DFT results

We ran DFT (PBEsol) on La2VAsO8 in I-4m2 (remark: doubtful) and found that its hole effective mass mh* harmonically averaged over directions is 1.631 m_0.
We ran DFT (PBEsol) on Y3Zn2CdIn6 in C2/m (-1% uniaxial strain along [010]) and found that its density of electronic states g(E) within roughly 0.4 eV on either side of the Fermi level is 0.356 states/eV per atom, its energy difference ΔE with respect to the unstrained lattice is 0.766 meV/atom and its uniaxial stress (tension positive) is -1.198 GPa.
When CaRhNiSi2 in I-4m2 is calculated with HISS, the atomic volume is 15.6 Å³ per atom.
When Sn2AsS in R-3m (uniaxially strained by -3.6% along [11-20]) is calculated with hybrid DFT (HSE06), the calculated band-gap energy is 0.00 eV.
We ran DFT (r2SCAN) on AgAlS2 in R3m and found that its mass density is 4.490 g/cm³, its average distance from each atom to its closest neighbor is 2.406 Å, its unit-cell parameter a is 3.513 Å, its lattice parameter c is 20.65 Å and its shortest interatomic distance involving Ag is 2.408 Å. When AgAlS2 (chalcopyrite, I-42d) is measured, the density is 3.94 g/cm³.
We ran TASK on Zn2Hg2Se3Te in P3m1 (on the lattice of Cd2Hg2Se3Te) and found that its calculated band-gap energy is 0.44 eV.
We ran DFT (PBEsol) on ScNbO4 in Cmc21 (+2.4% biaxial strain in the (001) plane) and found that its energy difference ΔE with respect to the unstrained lattice is 12.41 meV/atom and its mean biaxial stress (tension positive) is 6.405 GPa.
We ran DFT (PBEsol) on KInO2 in R-3m and found that its formation energy per atom is -1.65 eV/atom.
We ran PET-OMat-S (machine-learned potential) on Ru2AgCu3 in Amm2 and found that its atomic volume is 13.8 Å³ per atom.
We ran vdW-DF2 on Cu5NiSn2 in I4/mmm (remark: doubtful) and found that its ΔH_mix relative to Ni3Sn (Pm-3m) and Cu3Sn (Pm-3m) is 9.469 meV/atom.
When LiCu2SbS4 in I-42m is calculated with DFT (r2SCAN), the electron effective mass m* is 0.15 m_0.
We ran DFT (r2SCAN) on CuHfSn in P63mc and found that its room-temperature resistivity is 31.8 μΩ cm.
When Sn4PbS2Se3 in Imm2 (at 3 GPa) is calculated with DFT (r2SCAN), the maximum first-shell bond length around lead is 3.017 Å and the volume change is -6.577 %.
When BeZnS2 in Pmc21 is calculated with PET-MAD-S 1.6 (machine-learned potential), the G_Hill is 46.82 GPa, the aggregate Young's modulus Y (VRH) is 118.5 GPa, the relative energy vs. the I-42d polymorph is 15.05 meV/atom, the VRH Poisson's ratio is 0.265, the longitudinal sound velocity vl (polycrystalline) is 6.565 km s⁻¹ and the transverse elastic wave velocity in the polycrystal is 3.712 km s⁻¹.
When AgZrPO5 in C2/c is calculated with DFT (r2SCAN), the low-frequency dielectric constant is 20.4.
When CsKZrF6 in P312 ((10-10) plane strained biaxially by -4.5%, remaining dimensions unchanged) is calculated with DFT (r2SCAN), the average distance from each atom to its closest neighbor is 2.171 Å, the smallest first-neighbour distance of fluorine is 2.011 Å and the maximum first-shell bond length around fluorine is 2.012 Å.
We ran rVV10 on TiSnTaSe6 in P3m1 (under biaxial strain of +2% in the (10-10) plane) and found that its atomic volume is 25.0 Å³ per atom.
When MgLaPd2Al in I-4m2 is calculated with hybrid DFT (HSE06), the B0 is 85 GPa.
We ran PBEsol+U on MgZnSi2As4 in Pc (remark: doubtful) and found that its electron effective mass m* is 0.13 m_0.
When NbNi in P4/nmm is calculated with HISS, the lowest q = 0 optical phonon frequency ν_opt (minus sign if imaginary) is 174.1 1/cm.
We ran hybrid DFT (HSE06) on CdSnS2 in C2/m (under biaxial strain of -2.4% in the (001) plane) and found that its calculated minimum direct band gap is 1.222 eV.
We ran DFT (r2SCAN) on Ta3VCr8 in P-4m2 and found that its mass density is 10.48 g/cm³, its average distance from each atom to its closest neighbor is 2.540 Å, its unit-cell parameter a is 4.834 Å, its lattice parameter c is 6.848 Å and its average of the 16 shortest interatomic distances from the V site is 2.854 Å.
We ran SevenNet-l3i5 (machine-learned potential) on CdTl4P4S in R3m and found that its lowest q = 0 optical phonon frequency ν_opt (minus sign if imaginary) is 25.53 1/cm.
We ran r2SCAN+D3(BJ) on NbBrCl in P3m1 (remark: doubtful: the cells may be in different spin or electronic states, so their differences needn't come from the stated change) and found that its atomic volume is 21.0 Å³ per atom.
When CaLaCu2As2 in P-3m1 is calculated with DFT (PBEsol), the G_Hill is 50.91 GPa, the aggregate Young's modulus Y (VRH) is 126.2 GPa, the elastic tensor component C11 is 180.9 GPa, the elastic tensor component C12 is 57.58 GPa, the elastic tensor component C13 is 43.47 GPa and the elastic tensor component C33 is 104.1 GPa.
When AgHg2InSe2S2 in Cm is calculated with MS0, the formation energy per atom is -0.28 eV/atom.
When YSi2NbO8 in I-4 is calculated with DSH+SOC, the calculated band-gap energy is 5.29 eV.
We ran HSE06+D3(BJ) on In4TeSe2S in Cm (under biaxial strain of -4.5% in the (100) plane) and found that its calculated minimum direct band gap is 1.575 eV, its energy difference ΔE with respect to the unstrained lattice is 34.64 meV/atom and its mean biaxial stress (tension positive) is -4.537 GPa.
We ran LAK on Cu2Ta3 in P-3m1 and found that its atomic volume is 17.3 Å³ per atom.
We ran mBEEF on MoRh3Ga2 in P4/mmm and found that its atomic volume is 13.7 Å³ per atom.
When Li2TlInI4 in P2/m is calculated with hybrid DFT (HSE06), the calculated band-gap energy is 2.30 eV.
When YBS3 in C2/m is calculated with evGW0@r2SCAN, the calculated band-gap energy is 2.82 eV.